Computed values

Task: estimate the r²SCAN+rVV10 result for HgKr3 [P63/mmc].
Answer: E_f 0.0 eV per atom